First-principles data

2H beta-gallium selenide, nanosheet, 2 layers thick / PBE0@PBE / electron affinity: 3.28 eV [lab value: GaSe (phase not stated): electron affinity 3.35 eV]
orthorhombic ordered Sn₀.₅Si₀.₅O₂ (space group Cmmm), (010)-oriented surface, film thickness 6.5 Å / DFT (LDA) / electron affinity: 6.62 eV